| compound | symmetry | system | method | formation energy from the elements [eV atom⁻¹] |
|---|---|---|---|---|
| trigonal W2CrTe4Se2 | P3m1 | moments aligned ferromagnetically | r2SCAN+rVV10 | -0.20 |
| trigonal CdHgZn4O6 | P3m1 | - | r2SCAN | -1.29 |